Calculated properties

Mg15V2O18 (C2/m) was studied in r2SCAN+U, where its elastic shear modulus equals 121 GPa and its elastic modulus (E) equals 291 GPa.
Within HSE06 hybrid DFT, LiCuZnAl2Se2S3 (C222_1) is found to have a formation energy from the elements of -1.09 eV atom⁻¹.
Within r2SCAN meta-GGA, CaYZn4(011) surface (Imm2) is found to have a surface energy per unit area of 0.89 J/m².
Within r2SCAN meta-GGA, Hf3C2As2 (R-3m) is found to have a total magnetic moment per atom of 0.00 μB/atom.
Within r2SCAN meta-GGA, ordered Hf0.5Zr0.5FeRuSi(112) surface (P-4m2) (NM calculation) is found to have an E_vac − E_F of 4.09 eV.
Within r2SCAN meta-GGA, Mg8TiHg7 (I4/mmm) is found to have a total magnetic moment per atom of 0.00 μB/atom.
Within r2SCAN meta-GGA, Ni3CuGa3Al (R3) is found to have a V/N of 12.4 Å³ per atom.
Ag5Hf2F13 (C2/m) was studied in r2SCAN+rVV10, where its total magnetic moment per atom equals 0.00 μB/atom.
Within r2SCAN meta-GGA, ε-gallium(II) selenide is found to have a conduction-band density of states effective mass of 0.14 m₀, a density of states effective mass of holes m_dh of 0.62 m₀, a smallest vertical gap to the next band up among states near the conduction band edge of 0.80 eV, a minimum directional electron effective mass of 0.15 m₀, a heaviest principal electron mass of 0.15 m₀ and an energy of the lowest opposite-spin conduction state above the conduction band minimum of 0.00 eV. In the lab, GaSe (phase not stated) shows an electron mass of 0.5 m_e (in the basal plane).
Within HSE06 hybrid DFT, LiLu2CuSe4 (Pm) (carriers: holes) is found to have a smallest eigenvalue of the HSE06 hole effective mass tensor of 0.43 m₀, a largest principal hole effective mass (HSE06) of 0.96 m₀, an assured hole density-of-states effective mass (HSE06) of 0.55 m₀, a valence band complexity factor N_v*K* from HSE06 of 0.9, an assured hole Fermi surface complexity factor (HSE06) of 0.9 and a HSE06 minimum direct VB1–VB2 splitting near the VBM of 0.05 eV.
Ta5NbIr4Pt2Al4Sb2 (C2) was studied in r2SCAN meta-GGA, where its V/N equals 18.8 Å³ per atom.
Within r2SCAN+U, Cu5NiMn6O16 (C222_1) is found to have a total magnetic moment per atom of 0.54 μB/atom.
Within HSE06 hybrid DFT, ordered BaHf0.25Ti0.75O3 (I4mm) is found to have a formation energy from the elements of -3.28 eV atom⁻¹.
Ti4Ru3Pt (Pmmm) was studied in r2SCAN meta-GGA, where its V/N equals 14.7 Å³ per atom.
CeThO4(0001) surface (P-3m1) was studied in r2SCAN+rVV10, where its surface energy per unit area equals 0.58 J/m².
Ca24PdSn3O32(011) surface (Amm2) was studied in r2SCAN meta-GGA (remark: may be polar), where its surface energy per unit area equals 0.79 J/m².
Ru5H (C2/m) was studied in r2SCAN meta-GGA, where its formation energy from the elements equals 0.07 eV atom⁻¹.
Ca3In2P4 (Pnnm) was studied in HSE06 hybrid DFT, where its calculated direct band gap equals 1.48 eV and its calculated fundamental gap including spin–orbit effects equals 1.47 eV.
Ni2GeTe (P3m1) was studied in r2SCAN meta-GGA, where its V/N equals 17.4 Å³ per atom.
LiBe2BO4 (Pmn2_1) was studied in r2SCAN meta-GGA, where its total magnetic moment per atom equals 0.00 μB/atom.
Within HSE06 hybrid DFT, MoBS3 (P-3m1) is found to have a calculated direct band gap of 2.33 eV and a calculated fundamental gap including spin–orbit effects of 1.64 eV.
Li2PbTeO6 (R3) was studied in HSE06 hybrid DFT, where its calculated band gap E_g equals 3.32 eV.
Within r2SCAN meta-GGA, Cs4NiPtAs4 (C2/m) is found to have a calculated band gap E_g of 0.61 eV.
Within r2SCAN meta-GGA, K2CdThS4 (P2/m) is found to have an elastic shear modulus of 20 GPa and an elastic modulus (E) of 52 GPa.
Fe3GaB4 (Pmmm) was studied in r2SCAN meta-GGA, where its V/N equals 8.6 Å³ per atom.
Cs2Ba4CuZn4Ge4Si25 (I-4) (compare: mixture) was studied in LDA against the same mixture relaxed again, where its LDA decomposition energy (compound minus competing-phase mixture) equals 4 meV atom⁻¹.
The (211) surface of Ca12IrPb4 (Im-3m) was studied in r2SCAN meta-GGA, where its surface energy per unit area equals 0.61 J/m².
Within r2SCAN+rVV10, the (130) surface of BaCuScTe3 (Cmcm) (against: TiO2) (remark: about 0.9 eV more on a face of like energy) is found to have an ionization potential (semilocal DFT) of 3.87 eV and an EA (semi-local DFT) of 3.45 eV.
CaB2O4 (I-4) was studied in HSE06 hybrid DFT, where its formation energy from the elements equals -2.74 eV atom⁻¹. In experiments on CaB2O4 (Pbcn), the formation enthalpy is -2030.9 kJ/mol (single crystal, 298 K).
LiTa3O3(211) surface (Pm-3m) was studied in r2SCAN meta-GGA, where its surface energy per unit area equals 1.24 J/m².
Within the study of doping limits (r2SCAN, against HSE06's band edges), chalcopyrite cadmium germanium arsenide (I-42d) is found to have a Fermi-level limit for hole doping, measured upward from the top of the valence band of -0.31 eV and a CBM energy minus n-type Fermi-level pinning energy of -0.61 eV.
ordered Mg5.75Zn0.25SbAsN2 (Pmm2) was studied in derived from a search for surface states (r2SCAN), where its bulk bandgap retention at the surface with a semilocal functional equals 100 %.